Computed values

| Crystal | Space group | System | Theory | Volume [Å³ per atom] |
|---|---|---|---|---|
| Ga4NP3 | P3m1 | uniaxial strain ∥ [1-100]: +2% | LDA | 18 |